At the r2SCAN+U level, tetragonal BaFeSi4O10 (#129) shows a mean electron mass of 0.54 electron masses. At the r²SCAN level, tetragonal LiHfON (#123) shows a mean electron mass of 0.10 electron masses. At the r2SCAN+rVV10 level, monoclinic K2LiPuBr6 (#14) shows a mean electron mass of 48.00 electron masses. According to r2SCAN+rVV10, triclinic C4H6ON2S2 (#2) has a mean electron mass of 2.30 electron masses. According to r2SCAN+rVV10, rhombohedral AlBr3·6H2O (#167) has a mean electron mass of 0.40 electron masses. At the r2SCAN+U level, monoclinic La2NiMnO6 shows a mean electron mass of 1.30 electron masses. At the r2SCAN+rVV10 level, C3H4F3NO (P21/c) shows a mean electron mass of 5.80 electron masses. According to r²SCAN, sabinaite (Na4Zr2TiO4(CO3)4) has a mean electron mass of 3.40 electron masses. At the r2SCAN+rVV10 level, triclinic RbHg2TcBr8 (#2) shows a mean electron mass of 4.30 electron masses. According to r²SCAN, triclinic Ba2V2O7 (#2) has a mean electron mass of 13.00 electron masses. According to r2SCAN+rVV10, monoclinic C8H4Cu3IN8 (#12) has a mean electron mass of 6.50 electron masses. According to r²SCAN, monoclinic K2CrTe3O12 (#12) has a mean electron mass of 1.70 electron masses.